Computed values

Q: What does PBE0-D3(BJ)//ωB97X-D3(BJ) give for the gas-phase ion-pair formation e⁻ + BF3(OMe2) → BF2(OMe2)⁺ + F⁻ + e⁻ (remark: not checked against measurements)?
A: The thermodynamic threshold energy at 0 K is 9.01 eV.